DFT results

crystal, space group, system, expt., method, remark, E_form [eV per atom]
TiVO₄, "I4̄m2, no. 119", starting from the F₂₂₂ structure, -, WC, doubtful: it includes the strain energy of another functional's geometry, -2.69
TaC, "F4̄3m, no. 216", -, "TaC (Fm-3m): formation enthalpy -146.4 kJ/mol (single crystal, 298 K)", LDA, -, -0.04
Ti₂Si₃C₅, "R3m, no. 160", -, -, PBE, -, -0.19
Zr₃Ti₃CrN₇, "Cm, no. 8", -, -, MACE-MPA-0 (machine-learned potential), -, -1.51
HgTiNSb, "P3m1, no. 156", -, -, SevenNet-0 (machine-learned potential), -, 0.12
Li₂Br₃, "R3̄c, no. 167", -, -, r2SCAN, doubtful: it includes the strain energy of another functional's geometry, -1.30
Ga₄AlBi₅, "I4̄, no. 82", -, -, PBEsol, -, 0.07
AlB₂N₃, "Fmm2, no. 42", -, -, r²SCAN+rVV10, -, -1.19
HfTi3Si4, Pmc21, -, -, PET-MAD-S 1.6 (machine-learned potential), -, -0.80
Ba₃SSe₂, "P6̄m2, no. 187", -, -, LDA, doubtful: it includes the strain energy of another functional's geometry, -2.04
Zn4SnS6, Cc, -, -, revPBE+D3(BJ), doubtful: it includes the strain energy of another functional's geometry, -0.63
LiGd2Si3, P6/mmm, -, -, PBE+U, -, -0.60
Al₂AsN, "P4̄m2, no. 115", -, -, r2SCAN, -, -0.74
Ca₂ZrTiO₆, "P4mm, no. 99", -, -, PBE, doubtful: it includes the strain energy of another functional's geometry, -3.13
Sn2ScTaO6, P4/mmm, -, -, LDA, -, -2.59
Na₂HgSn, "F4̄3m, no. 216", -, -, AM05, -, -0.20
Mg₄ZnO₅, "I4/mmm, no. 139", -, -, r2SCAN, doubtful: it includes the strain energy of another functional's geometry, -2.74
GeSi₃O₈, "P312, no. 149", P312 atomic arrangement with 50% mixed pairs, -, PBEsol, -, -2.56
SrZrO₃, "P4/mbm, no. 127", -, SrZrO3 (Pnma): formation enthalpy -1767.3 kJ/mol (298 K), PBEsol, -, -3.38
Hf₃WO₈, "Pmmm, no. 47", -, -, WC, doubtful: it includes the strain energy of another functional's geometry, -2.98
PtNi₃, "Pmmm, no. 47", -, -, SCAN, doubtful: it includes the strain energy of another functional's geometry, -0.08
Na₂BaNI, "P4/mmm, no. 123", -, -, r2SCAN, -, -0.71
ZnSiH6, Imma, -, -, PBE, -, 0.19
Nb₃AsP₂, "Cm, no. 8", Cm atomic arrangement with 25% mixed pairs, -, PBEsol, -, -0.99
Tl₂Al₂SO₃, "R3̄m, no. 166", -, -, SevenNet-0 (machine-learned potential), -, -1.83
ZnCuTe₂, "P4/mmm, no. 123", -, -, MACE-MPA-0 (machine-learned potential), -, -0.08
RbKH4N2, Pm, -, -, PET-OMat-S (machine-learned potential), -, -0.39
Ba3VAlO6, C2/c, -, -, PBE+U, -, -2.99
Cd₅HgZn₂Se₈, "P3m1, no. 156", -, -, PBEsol, doubtful: it includes the strain energy of another functional's geometry, -0.50
PbSnNSb, "P3m1, no. 156", -, -, PBE, -, 0.20
Rb₂SrBaBr₆, "P2₁/c, no. 14", -, -, PBE+D3(BJ), doubtful: it includes the strain energy of another functional's geometry, -2.24
Sr₂HfRuO₆, "I4/m, no. 87", -, -, RPBE, -, -2.60